- tetragonal TlCu₂S₂ (No. 139): r2SCAN Tl 6s electron count per atom (filled states) 1.9, occupied Tl 6s band centre relative to EF -4.90 eV, Tl 6p electron count per atom (filled states) 0.9, Cu 3d electron count per atom (filled states) 9.6, occupied Cu 3d band centre relative to EF -2.50 eV, S 3p electron count per atom (filled states) 4.8
- orthorhombic Sr₃Pd₃In (No. 63): r2SCAN stiffness coefficient c11 85.3 GPa, stiffness coefficient c12 40.2 GPa, stiffness coefficient c13 42.3 GPa, stiffness coefficient c22 61.2 GPa, stiffness coefficient c23 34.2 GPa, stiffness coefficient c33 69.7 GPa
- monoclinic LaTm₃S₆ (No. 11): r2SCAN (remark: 4f levels left out) bandgap pressure coefficient αP -36.7 meV/GPa, calculated volumetric deformation potential of the energy gap 2.90 eV, calculated aV (lowest direct gap) 2.90 eV, K 79.1 GPa
- monoclinic MgTaF₆ (No. 12): r2SCAN NV (300 K) 1.2e+21 cm⁻³
- trigonal K₉O₂Br₃F (No. 164): r2SCAN+rVV10 worst-axis resistivity scaling figure of merit ρ0 × λ 98.3 ×10⁻¹⁶ Ω m²
- orthorhombic Th₂Hg₃Sn₃ (No. 47): r2SCAN interband contribution to ε2 at 3 eV 9.6, interband contribution to ε2 at 5 eV 8.4
- orthorhombic Tl₂CdBr₃Cl (No. 71): r2SCAN + spin-orbit coupling r²SCAN bandgap including SOC 2.59 eV
- orthorhombic HfPd₈Al₂ (No. 71): r2SCAN position of the reflectivity dip 530 nm, dip reflectance 51 %